Computed values

MS0 gives YAgPd4Bi2 (No. 123) (remark: doubtful: it includes the strain energy of another functional's geometry) an energy relative to the composition-weighted average of YPd2Bi and AgPd2Bi in their P4/mmm forms of -7.315 meV atom⁻¹.